| Compound | Space group | Method | Electron effective mass m* [m₀] |
|---|---|---|---|
| GeSi2O6 | C2, No. 5 | DFT-PBEsol | 0.54 |